{"compound": "(224̄3) symmetric tilt grain boundary about the [11̄00] axis in hcp Ru", "method": "r2SCAN + Landauer transport", "remark": "this method missed its lab check", "RA product [fΩ m²]": 0.580, "mean electron reflection probability [%]": 48.7, "ballistic Landauer conductance per unit area [×10¹⁵ S/m²]": 0.8387}
{"compound": "superlattice extrinsic stacking fault on (1 1 1) with displacement vector 1/3[-1 -1 2] on each of two planes in L12 Al3Li", "method": "r2SCAN + Landauer transport", "remark": "this method missed its lab check on pure metals' clean boundaries", "RA product [fΩ m²]": 0.458, "mean electron reflection probability [%]": 29.1, "ballistic Landauer conductance per unit area [×10¹⁵ S/m²]": 0.6363}
{"compound": "hcp Ru(0001) / 7.2 C atoms per nm² / CsCl-type RuAl(110) junction", "system": "layers bottom-up, 15:8 surface cells, max. strain 2%, close-packed directions parallel", "method": "LAK + Landauer transport", "remark": "the same calculation in r2SCAN missed its lab check on sharp joins of pure metals; an idealized interface", "RA product [fΩ m²]": 1.82, "average reflection probability R for electrons incident from the lower Ru side [%]": 76.0, "mean electron reflection probability, upper RuAl side [%]": 70.1, "ballistic Landauer conductance per unit area [×10¹⁵ S/m²]": 0.4007}
{"compound": "the hcp Ru(0001) / about 7 Å of melt-quenched TiO / hcp Ru(0001) junction", "system": "the lowest in energy of 3 small samples, listed from the bottom up, close-packed rows parallel", "method": "r2SCAN + Landauer transport", "remark": "this method missed its lab check on sharp joins of pure metals; a learned potential made the glass", "RA product [fΩ m²]": 10.6, "mean electron reflection probability [%]": 94.7, "ballistic Landauer conductance per unit area [×10¹⁵ S/m²]": 0.08931}
{"compound": "asymmetric 61.9° grain boundary (1 -5 5)/(-7 -1 1) (Σ17) in bcc Nb", "method": "r2SCAN + Landauer transport", "remark": "this method missed its lab check; may depend on the cell's size; may not be converged", "RA product [fΩ m²]": 0.672, "mean reflection coefficient for electrons arriving from the (1 5̄ 5) grain [%]": 55.3, "mean reflection coefficient for electrons arriving from the (7̄ 1̄ 1) grain [%]": 56.7, "ballistic Landauer conductance per unit area [×10¹⁵ S/m²]": 0.8338}
{"compound": "Σ21 (541)[-111] symmetric tilt grain boundary in fcc Rh", "method": "LAK + Landauer transport", "remark": "the same calculation in r2SCAN missed its lab check; a lower structure may exist", "RA product [fΩ m²]": 0.298, "mean electron reflection probability [%]": 41.1, "ballistic Landauer conductance per unit area [×10¹⁵ S/m²]": 1.378}
{"compound": "bcc-Mo(110)/O/bcc-Mo(110) with an interfacial O areal density of 28.5 nm⁻²", "system": "bottom-to-top order, close-packed directions parallel", "method": "PBEsol + Landauer transport", "remark": "the same calculation in r2SCAN missed its lab check on sharp joins of pure metals; an idealized interface; its magnetic state is unsure; a lower structure may exist", "RA product [fΩ m²]": 5.77, "mean electron reflection probability [%]": 87.3, "ballistic Landauer conductance per unit area [×10¹⁵ S/m²]": 0.1514}
{"compound": "Σ3 (110)/(114)[1-10] asymmetric tilt grain boundary in rock-salt TaC", "method": "PBEsol + Landauer transport", "remark": "the same calculation in r2SCAN missed its lab check on pure metals' clean boundaries", "RA product [fΩ m²]": 1.58, "mean reflection coefficient for electrons arriving from the (110) grain [%]": 63.2, "mean reflection coefficient for electrons arriving from the (114) grain [%]": 61.9, "ballistic Landauer conductance per unit area [×10¹⁵ S/m²]": 0.3947}
{"compound": "the asymmetric 61.9° grain boundary (1 -5 5)/(-7 -1 1) (Σ17) in CsCl-type NiAl", "method": "r2SCAN + Landauer transport", "remark": "this method missed its lab check on pure metals' clean boundaries", "RA product [fΩ m²]": 0.752, "mean reflection coefficient for electrons arriving from the (1 5̄ 5) grain [%]": 44.5, "mean reflection coefficient for electrons arriving from the (7̄ 1̄ 1) grain [%]": 41.8, "ballistic Landauer conductance per unit area [×10¹⁵ S/m²]": 0.5744}
{"compound": "Σ21 (541)[-111] symmetric tilt grain boundary in CsCl-type RuAl", "method": "PBEsol + Landauer transport", "remark": "the same calculation in r2SCAN missed its lab check on pure metals' clean boundaries", "RA product [fΩ m²]": 0.684, "mean electron reflection probability [%]": 48.3, "ballistic Landauer conductance per unit area [×10¹⁵ S/m²]": 0.7064}
{"compound": "the Σ11 (332)[1-10] symmetric tilt grain boundary in rock-salt TiN", "method": "LAK + Landauer transport", "remark": "the same calculation in r2SCAN missed its lab check on pure metals' clean boundaries", "RA product [fΩ m²]": 1.11, "mean electron reflection probability [%]": 59.3, "ballistic Landauer conductance per unit area [×10¹⁵ S/m²]": 0.5345}
{"compound": "Σ11 (110) twist grain boundary in fcc Al", "method": "r2SCAN + Landauer transport", "remark": "this method missed its lab check", "RA product [fΩ m²]": 0.443, "mean electron reflection probability [%]": 37.7, "ballistic Landauer conductance per unit area [×10¹⁵ S/m²]": 0.8514}
{"compound": "Al-terminated θ-CuAl2(110) / one sheet of graphene / Al-terminated θ-CuAl2(110) junction", "system": "listed bottom to top, matched 1:4:1 in surface cells, largest strain 1.3%, twist angles 28° then 28° between close-packed rows of neighbouring layers, using the sheet's zigzag rows", "method": "LAK + Landauer transport", "remark": "the same calculation in r2SCAN missed its lab check on sharp joins of pure metals; an idealized interface; may not be converged", "RA product [fΩ m²]": 33.4, "mean electron reflection probability [%]": 96.7, "ballistic Landauer conductance per unit area [×10¹⁵ S/m²]": 0.02892}
{"compound": "fcc Cu(111) / Al4-terminated Pnma Al3Ni(011) junction", "system": "bottom-to-top order, 20:2 surface-cell match, maximum strain 2.1%, 7° twist between close-packed rows of successive crystals", "method": "r2SCAN + Landauer transport", "remark": "this method missed its lab check on sharp joins of pure metals; an idealized interface", "RA product [fΩ m²]": 1.26, "average reflection probability R for electrons incident from the lower Cu side [%]": 67.2, "mean electron reflection probability, upper Al₃Ni side [%]": 24.9, "ballistic Landauer conductance per unit area [×10¹⁵ S/m²]": 0.3653}
{"compound": "twin boundary in TaN (WC-type, twin plane (437̄3))", "method": "LAK + Landauer transport", "remark": "the same calculation in r2SCAN missed its lab check on pure metals' clean boundaries; sensitive to the cell, as the crystal has few channels", "RA product [fΩ m²]": 70.7, "mean electron reflection probability [%]": 66.0, "ballistic Landauer conductance per unit area [×10¹⁵ S/m²]": 0.009342}
{"compound": "asymmetric 45.0° grain boundary (4 -4 1)/(-1 -14 10) (Σ99) in fcc Ir", "method": "LAK + Landauer transport", "remark": "the same calculation in r2SCAN missed its lab check", "RA product [fΩ m²]": 0.727, "mean reflection coefficient for electrons arriving from the (4 4̄ 1) grain [%]": 59.0, "mean reflection coefficient for electrons arriving from the (1̄ 1̄4 10) grain [%]": 59.3, "ballistic Landauer conductance per unit area [×10¹⁵ S/m²]": 0.8130}